First-principles data

| crystal | system | method | remark | log10 of the permeability in mol/(m s Pa) (that cell's, dilute gas, 25 °C) | log10 of the permeability in mol/(m s Pa) (that cell's, dilute gas, 200 °C) | log10 of the permeability in mol/(m s Pa) (that cell's, dilute gas, 400 °C) | log10 of the permeability in mol/(m s Pa) (that cell's, dilute gas, 900 °C) |
|---|---|---|---|---|---|---|---|
| amorphous SiO2 (densified) | one Ar atom, at one cell's bottleneck, in a ring of 7 Si and 7 O atoms, centred 1.83 Å from the nearest atom of the undisturbed glass, closest contact Ar to O 2.43 Å | transition-state theory on r2SCAN+rVV10 | not checked against measurements; the glass is a bond-switching model; uncertain by an order of magnitude or more; a real film may be far more permeable | -66.1 | -47.0 | -37.3 | -27.5 |